DFT results

We ran r²SCAN+rVV10 on wurtzite AlN with Zn on 8.33% of the cation sites and Ti on 8.33% of the cation sites ((0001) film at +3% biaxial strain, one quasi-random Al40Zn4Ti4N48 cell, uniform polarization reversal through the layered hexagonal structure) and found that its mean displacement of the anion sublattice relative to the cation sublattice is 1.028 Å and its Z* of an anion averaged over its travel is -3.08 e.

When Al diffusion along the coincidence interface of Cu(111) with two sheets of 2H-MoS2 (lattices matched 19:12 by surface cells, in-plane rotation 6.6°, MoS2 lattice strained to fit by -0.2% and -0.2%) is calculated with r²SCAN+rVV10 (remark: the same calculation in r2SCAN missed its lab check; an idealized interface), the diffusion activation energy along [-101], including any defect formation is 1.65 eV, the diffusion activation energy along [1-21], including any defect formation is 1.65 eV, the activation energy in the easiest direction minus the bulk value is -0.36 eV and the minimum Q_gb plus segregation energy, relative to lattice diffusion is -0.30 eV.

When a Ga dangling bond (backed by two As and one O) near the interface of Al2O3 on cation-terminated In0.5Ga0.5As(001) (0.5 Å into the In0.5Ga0.5As from interface 1, the upper cation-terminated (001) face of In0.5Ga0.5As against Al2O3, total charge 0, reaction: Ga-H → bare Ga + H on a nearby anion) is calculated with RPBE (remark: one path at one site in one model; not checked against measurements), the barrier for the forward reaction is 1.14 eV, the activation energy of the reverse reaction is 0.26 eV and the energy change of the reaction (products minus reactants) is 0.88 eV.

When B on Ga's site next to Sn on Ga's site in wurtzite GaN (P63mc) (charge +1, C1 symmetry, local vibrational mode: the 6th highest of 7, in a phonon gap) is calculated with r2SCAN, the mode kinetic energy fraction on the defect B is 0.23, the squared amplitude of the normalised mass-weighted eigenvector on one N atom at a distance of 1.65 Å from the defect B is 0.18, the squared amplitude of the normalised mass-weighted eigenvector on one N atom at a distance of 1.70 Å from the defect B is 0.17, the squared amplitude of the normalised mass-weighted eigenvector on one N atom at a distance of 1.63 Å from the defect B is 0.12, the squared amplitude of the normalised mass-weighted eigenvector on one N atom at a distance of 1.67 Å from the defect B is 0.11 and the vibration angle of the defect's B atom with respect to the c-axis is 62 deg.